Calculated properties

Task: estimate the the study of adsorption in HSE06+D4 (starting from r2SCAN's structures) result for an AgBi₅Nb₄O₁₈(1 0 0) slab (Pmc2₁) (slab: large).
Answer: ΔE_ads(CO) at the HSE06-D4 level -1.00 eV

Task: estimate the the study of adsorption in HSE06+D4 (starting from r2SCAN's structures) result for a CaSc₂Te₄(1 0 0) slab (Pnma).
Answer: ΔE_ads(CO) at the HSE06-D4 level -0.73 eV

Q: What does the study of adsorption in HSE06+D4 (starting from r2SCAN's structures) give for the (100) surface of Y4Pt9Al24 (Amm2) (remark: on one of two sides that nearly tie)?
A: The ΔE_ads(CO) at the HSE06-D4 level is -0.83 eV.

Q: What does the study of adsorption in HSE06+D4 (starting from r2SCAN's structures) give for the (10-2) surface of AgBiMnTeO6 (P21) (slab: large)?
A: The ΔE_ads(CO) at the HSE06-D4 level is -0.74 eV.